orthorhombic Cu$_{2}$Na$_{2}$SSe (space group #38) by DFT (PBEsol) -> hole mass (harmonic mean over directions) 0.941 m_e